DFT results

- AlN, S substituting for N adjacent to an Al-site vacancy (S_{N}–V_{Al}), charge 0, spin 1, about Cs symmetry, nucleus: N with 3 Al at 1.88 to 1.89 Å, with the most spin, mean of 2 alike: r2SCAN on HSE06 geometries quadrupole coupling eQVzz/h of ¹⁴N 5.27 MHz, net spin on the atom (in its Voronoi cell) 0.798 electrons
- wurtzite GaN in P63mc, Au on Ga's site, charge -1, spin 1/2, about C3v symmetry, nucleus: N with 3 Ga at 1.92 Å and 1 Au at 2.15 Å, 2.15 Å from the atom with the most spin: r2SCAN on HSE06 geometries quadrupole coupling eQVzz/h of ¹⁴N 1.99 MHz, net spin on the atom (in its Voronoi cell) 0.309 electrons
- BN in F-43m, #216, Mg substituting for B adjacent to a N-site vacancy (Mg_{B}–V_{N}), charge -1, spin 1/2, about Cs symmetry, nucleus: N with 4 B at 1.54 to 1.58 Å, 1.54 Å from the atom with the most spin, mean of 2 alike: r2SCAN on HSE06 geometries quadrupole coupling eQVzz/h of ¹⁴N 0.19 MHz, net spin on the atom (in its Voronoi cell) 0.027 electrons